Simulation summary

We ran GW (G0W0@HSE06) on CsCl-type BaS and found that its calculated E_gap is 3.19 eV. When BaS (Fm-3m) is measured, the band gap is 3.78 eV.
We ran r2SCAN+U on PdFeRbF6 (space group #47) and found that its ρ is 4.29 g/cc and its decomposition energy ΔEd (compound minus competing phases) is 35 meV per atom.
We ran RPBE against the same mixture on NaK2IF2 (space group #123) (compare: mixture) and found that its RPBE energy relative to the mixture of competing phases is 43 meV per atom.
When Ni12LiB6 (space group #166) is calculated with r²SCAN, the ρ is 6.96 g/cc, the cohesive energy of the solid is 5.23 eV atom⁻¹ and the density of states at the Fermi level is 0.48 per eV per atom.
We ran GGA-PBE on Rh2As3 (space group #60) and found that its cell volume per atom is 17.8 Å³/atom.
We ran r²SCAN on CuRbCl3 (space group #60) and found that its ρ is 3.27 g/cc, its decomposition energy ΔEd (compound minus competing phases) is -5 meV per atom and its cohesive energy of the solid is 3.08 eV atom⁻¹.
We ran r²SCAN on OsWB4 (space group #187) and found that its cell volume per atom is 9.2 Å³/atom.
We ran r2SCAN+rVV10 on CdMn2Cl6 (space group P-31m) and found that its ρ is 3.45 g/cc, its decomposition energy ΔEd (compound minus competing phases) is 5 meV per atom and its cohesive energy of the solid is 3.38 eV atom⁻¹.